Crystal  Space group  System  Method  Remark  Result
PdScSi(11-20)  P-6m2, hexagonal  6.3 Å thick  r²SCAN+SOC  doubtful: the cells may differ in a second way, such as a distortion that only some of them made, so their differences needn't come from the stated change  density of states within about 0.2 eV of the Fermi level 0.519 states/eV per atom
Mg7Sc  Fm-3m  neutral Sc vacancy, 64-atom cell, Sc-rich  MACE-MPA-0 (machine-learned potential)  -  formation energy 1.11 eV